## SiO$_{2}$ on (1$\bar{1}$00)-oriented SiC (4H polytype), Si atom (bonded to 3 C at 1.83 to 1.88 Å and 1 Si at 2.25 Å; bonded to the added Si; 1.3 Å into the 4H-SiC from the interface) at Si on C's site (charge 0; 0.2 Å into the amorphous SiO2 from the interface) in a stack
HSE06 ΔSCF results
remark: atoms' shifts narrowly missed their lab check; one small model of the interface; the frozen core made Si's shifts 12% too large in test molecules
Si 2p binding energy shift with respect to the same atom without the defect: -0.56 eV

## 4H-silicon carbide, N–C defect pair (N$_\text{C}$–C$_\text{Si}$), 4H polytype, charge -1, on the Si site with 4 C at 1.88 to 1.89 Å and the C site with 4 Si at 1.88 to 1.90 Å, atom: Si with 1 N at 1.77 Å and 3 C at 1.88 to 1.89 Å, 1.8 Å from the defect
PBEsol ΔSCF on r2SCAN geometries results
remark: such values missed their lab check; the frozen core may make Si's shifts 10 to 20% too large
silicon 2p core-electron binding energy minus its value at the same site in the defect-free lattice: -0.03 eV
Si 2p XPS chemical shift vs. the mean of all silicon sites in the defect-free crystal: -0.01 eV

## SiO2 on Si(001), Si atom (bonded to 1 H at 1.49 Å and 3 Si at 2.31 to 2.53 Å; 3.9 Å from the defect's centre; 0.9 Å into the Si from the interface) at a regular Si-Si bond with added H (charge -1; 0.3 Å into the amorphous SiO2 from the interface) in a stack
PBEsol ΔSCF on HSE06 geometries results
remark: atoms' shifts narrowly missed their lab check; one small model of the interface; the passivant doesn't stay bonded at the defect; the frozen core made Si's shifts 12% too large in test molecules
Si 2p binding energy shift with respect to the same atom without the defect: -1.00 eV
Si 2p initial-state shift referenced to the same atom without the defect: -0.93 eV
final-state (screening) contribution to the Si 2p binding energy shift relative to the same atom in the defect-free structure: -0.07 eV

## Si(001) with an overlayer of Si$_{3}$N$_{4}$, Si atom (bonded to 1 N at 1.82 Å and 2 Si at 2.36 to 2.45 Å; 3.2 Å from the defect's centre; 1.0 Å into the Si from the interface) at an N vacancy with added H (charge 0; 0.3 Å into the amorphous Si3N4 from the interface) in a stack
HSE06 ΔSCF results
remark: atoms' shifts narrowly missed their lab check; one small model of the interface; atoms move off their sites; the frozen core made Si's shifts 12% too large in test molecules
Si 2p binding energy shift with respect to the same atom without the defect: -0.77 eV

## Si$_{3}$N$_{4}$/Al$_{0.25}$Ga$_{0.75}$N structure with polar interfaces, Si atom (bonded to 3 N at 1.75 to 1.85 Å and 2 Si at 2.28 to 2.48 Å; 1.3 Å from the defect's centre; 4.7 Å into the amorphous Si3N4 from the interface at the N face (000-1) of Al0.25Ga0.75N) at an N vacancy (charge -1; 5.3 Å into the amorphous Si3N4 from the interface at the N face (000-1) of Al0.25Ga0.75N) in a stack
HSE06 ΔSCF results
remark: atoms' shifts narrowly missed their lab check; one small model of the interface; the frozen core made Si's shifts 12% too large in test molecules
Si 2p binding energy shift with respect to the same atom without the defect: -1.64 eV

## m-HfO$_{2}$(001) on a-SiO$_{2}$, Si atom (bonded to 5 O at 1.66 to 1.80 Å; 2.6 Å from the defect's centre; 0.5 Å into the amorphous SiO2 from the interface) at an O vacancy (charge +2; 2.0 Å into the amorphous SiO2 from the interface) in a stack
PBEsol ΔSCF on HSE06 geometries results
remark: atoms' shifts narrowly missed their lab check; one small model of the interface; atoms move off their sites; the frozen core made Si's shifts 12% too large in test molecules
Si 2p binding energy shift relative to the average inside the defect-free amorphous SiO$_{2}$: -0.05 eV
initial-state component of the Si 2p binding-energy shift, referenced to the average peak position inside the pristine a-SiO$_{2}$: 0.64 eV
core-hole screening part of the silicon 2p XPS peak shift from the mean position inside the defect-free amorphous SiO$_{2}$ layer: -0.69 eV

## SiO$_{2}$/GaN structure with polar interfaces, Si atom (bonded to 4 O at 1.61 to 1.63 Å; 2.9 Å from the defect's centre; 5.3 Å into the amorphous SiO2 from the interface at the N face (000-1) of GaN) at an O vacancy (charge +2; 2.7 Å into the amorphous SiO2 from the interface at the N face (000-1) of GaN) in a stack
r2SCAN ΔSCF on HSE06 geometries results
remark: atoms' shifts narrowly missed their lab check; one small model of the interface; the frozen core made Si's shifts 12% too large in test molecules
Si 2p binding energy shift with respect to the same atom without the defect: 0.72 eV

## a-SiO$_{2}$/a-InGaZnO$_{4}$ stack, Si atom (bonded to 3 O at 1.58 to 1.69 Å and 1 F at 1.61 Å; bonded to the added F; 0.3 Å into the amorphous SiO2 from the interface) at an O vacancy with added H and F (charge +2; 0.3 Å into the amorphous InGaZnO4 from the interface) in a stack
r2SCAN ΔSCF on HSE06 geometries results
remark: atoms' shifts narrowly missed their lab check; one small model of the interface; includes a wider rearrangement of the stack; the frozen core made Si's shifts 12% too large in test molecules
Si 2p binding energy shift relative to the average inside the defect-free amorphous SiO$_{2}$: 0.92 eV